We ran MACE-MPA-0 (machine-learned potential) on In3GaAl2N6 (Cm) (+1% biaxial strain in the (100) plane) and found that its strain energy per atom is 1.962 meV atom⁻¹ and its ⟨σ_∥⟩ (tension positive) is 2.333 GPa.